- Fe3NiSb3As5 (Pm): AM05 (remark: doubtful: it includes the strain energy of another functional's geometry) enthalpy of formation -0.2 eV atom⁻¹